Simulation summary

We ran DFT-r2SCAN on an O atom (bonded to 1 In, 1 Ga and 1 Zn; 2.00 Å from the defect) at interstitial H (charge +1; as a hydroxyl; nearest metals In at 2.6 Å, In at 2.6 Å, Zn at 2.8 Å, In at 2.8 Å and Zn at 3.0 Å) in amorphous InGaZnO4 of low density (4.75 g/cm³) (remark: such values missed their lab check; a learned potential made the glass) and found that its quadrupole coupling C_Q of ¹⁷O is 3.88 MHz and its field-gradient asymmetry η is 0.33.